Simulation summary

crystal & symmetry & case & method & remark & result \\
\hline
Si & Fd-3m & (111) cleavage with Cu occupying interstitial sites on the fracture plane, 1.95 Cu atoms/nm² (1 per 4 primitive surface cells), charge-neutral supercell, cleaved between atomic layers 2.36 Å apart & DFT (r2SCAN) & - & traction at a rigid opening displacement of 2.2 Å 2.72 GPa \\
alpha-quartz SiO$_2$ & - & interstitial Cu atom, net magnetization 1 μB (q = 0), 0 μB (q = -1), metastable geometry for q = -1 & DD-r2SCAN & one charge is never the lowest (negative U); such values missed their lab check & reorganisation energy λ for q = 0, starting at the q = -1 equilibrium geometry 1.61 eV; mean number of phonons emitted (Huang–Rhys factor) on relaxing in charge state 0 from the charge -1 geometry 41; effective phonon frequency ħΩ for charge state 0 in the 0/-1 configuration coordinate diagram 33 meV; reorganisation energy λ for q = -1, starting at the q = 0 equilibrium geometry 1.71 eV; mean number of phonons emitted (Huang–Rhys factor) on relaxing in charge state -1 from the charge 0 geometry 40; effective phonon frequency ħΩ for charge state -1 in the 0/-1 configuration coordinate diagram 37 meV \\
non-crystalline In-Zn oxide of metal composition In:Zn = 1:5 & - & Zn atom (with a share of the trapped electrons; neighbours O at 1.96, 2.01 and 2.06 Å; nearest metal Zn at 2.48 Å; 3.6 Å from the defect) at interstitial H (charge -1; as a hydroxyl; nearest metals Zn at 2.4 Å, Zn at 2.5 Å, In at 2.6 Å, Zn at 2.7 Å and In at 2.9 Å) & HSE06 ΔSCF on r2SCAN geometries & not checked against measurements; a learned potential made the glass; it may ionize in a larger cell; metals trap two of the electrons, and in HSE06 such forms are almost never as stable as charge +1; without the cell's charged background, about 0.2 eV higher per unit of positive charge & Zn 2p XPS binding energy shift vs. the mean over Zn atoms in the defect-free film -0.33 eV \\
intermediate in the aqueous cleavage of the Ge-O bond of Ge(OH)3-OSiH3 (a cluster model of SiGe's oxide) by H2O2 (keeping its O-O bond) & - & 3 further explicit waters, etchant at 1 mol/L, associative path; at this point: adduct & B3LYP-D4/C-PCM & - & length of the Ge–O bond to the leaving group 1.851 Å \\
orthorhombic HfO$_2$ (space group Pbca, antipolar) & - & in-plane lattice fixed to the polar phase's (011) plane at -2% biaxial strain, most stable orientation of this phase & r2SCAN+rVV10 & not checked against measurements & energy relative to the polar orthorhombic Pca2_1 film -24.2 meV per formula unit \\
the gas-phase oxidative addition Ru(dmbd)(CO)2 + SiH2Cl2 → Ru(SiH2Cl)(dmbd)Cl(CO)2 & - & dmbd: 2,3-dimethylbutadiene & PBE0-D3(BJ)//ωB97X-D3(BJ) & the same calculation in ωB97M-V missed its lab check on activation energies; part of the path wasn't followed, so the barrier may be higher & activation enthalpy at 298 K relative to the separated reactants on the singlet surface -9.2 kJ/mol \\
interstitial H in amorphous In-Ga-Zn-O with an In:Ga:Zn atomic ratio of 4:2:3 & - & O site avg., first neighbours = 1 In + 1 Ga + 2 Zn & DFT (r2SCAN) & a learned potential made the glass; not checked against measurements & energy relative to the average O site, charge +1 0.07 eV \\
aqueous cleavage of the Hf-N bond of Hf(NH2)3-NHHf(NH2)3 (a cluster model of a nitrogen-rich nitride of Hf) by OH⁻ & - & reactants plus 3 explicit H2O, etchant conc. 1 M, hydrolysis route & ωB97M-V/C-PCM//B3LYP-D4 & this method missed its lab check; the change with temperature is unreliable; the metal has fewer neighbors than in many solids, so may react far more easily than its film; the metal may hold too few waters; ωB97M-V's barriers on metals are below measured ones; forms with a further bridge, which can be much lower, were left out & base-10 logarithm of the per-bond Eyring rate in s⁻¹ at 80 °C and an etchant concentration of 1 mol L⁻¹ 4.8 \\
coincidence interface of Al3Sc(111) with Ti(0001) & - & commensurate 1:4 supercell, rotated 0°, with Ti strained -1.6%/-1.6% & RPBE & not checked against measurements; an idealized interface & work of cleavage in Al$_3$Sc, interfacial layer retained at the interface 2.18 J/m2 \\
interstitial H in non-crystalline In-Zn oxide of metal ratio In:Zn = 1:3 & - & Δμ = 0 relative to ½H$_2$, E$_F$ = CBM, sample 2 with 153 atoms & HISS & a learned potential made the glass; not checked against measurements; includes a lasting rearrangement of the glass & energy of formation at the most favourable site as a hydroxyl group with two neighbouring trapped electrons (charge -1) 0.08 eV \\
thermal ALD growth of molybdenum on the Mo(111) surface from sequential pulses of Mo((CH$_3$)$_3$CN)2(N(CH$_3$)$_2$)2 and then O$_2$ & - & doses: 10 Pa for 2 s then 100 Pa for 10 s, with 5 s purges & a mean-field microkinetic model on optB88-vdW//rev-vdW-DF2 (worse than guessing on published processes) & this model missed its lab check; the model has no sink for the precursor's carbon, so any that stays limits growth; no sign that the precursor is stable; saturation is unsure, as dense layers rebuild the surface & atomic layer deposition window, upper temperature (scanned 50–400 °C) 400 °C \\
InGaZnO$_4$ (amorphous, low density, 5.53 g/cm³) & - & In atom (bonded to 6 O; 2.89 Å from the defect) at an O vacancy (charge 0; the missing O was bonded to 2 In, 1 Ga and 1 Zn; nearest metals Ga at 1.4 Å, Zn at 1.6 Å, In at 2.5 Å, In at 2.9 Å and Ga at 3.1 Å) & DFT (r2SCAN) & not checked against measurements; a learned potential made the glass; with the core hole its sign may differ & initial-state In 1s core-level binding energy shift relative to the In average in the defect-free film 0.08 eV; In 1s binding energy shift in the initial-state approximation, relative to the same atom without the defect -0.10 eV \\
initially bare Cu(111), after adding 9.1 Cl per nm² & - & one impact of a neutral 25 eV Ar atom, incident along the normal, on a line that passes 0.30 Å from Cu 0.5 Å below the top and 1.30 Å from Cu 2.5 Å below the top, slab at 0 K, depths below the host's highest atom, negative above it & r2SCAN molecular dynamics & one trajectory, not a mean & distance between the projectile and the closest atom at time 40.9 fs 2.22 Å; distance between the projectile and the closest atom at time 58.3 fs 2.64 Å; distance between the projectile and the closest atom at time 76 fs 2.78 Å; distance between the projectile and the closest atom at time 92.5 fs 3.14 Å; distance between the projectile and the closest atom at time 108.9 fs 3.54 Å; distance between the projectile and the closest atom at time 125.1 fs 3.91 Å \\
I⁻ formation via the gas-phase ion-pair process BaI + e → I⁻ + Ba⁺ + e & - & - & r2SCAN-D4//ωB97X-D3(BJ) & not checked against measurements; the neutral has a lower form & thermodynamic threshold energy at 0 K 5.55 eV \\
dissociative electron attachment to gas-phase InF(OH)$_2$ yielding F⁻ and In(OH)$_2$ & - & - & CCSD(T)//ωB97X-D3(BJ) & not checked against measurements & thermodynamic threshold energy at 0 K 1.32 eV \\
monoclinic ZrO$_2$ & - & Hg at the Zr position, spin state with total moment 0 μB for defect charge +2 and 1 μB for defect charge +1 & DD-r2SCAN & the host itself traps this carrier about as well & (2+/+) double donor level above the valence band 0.90 eV; (2+/+) double donor level below the conduction band 5.11 eV \\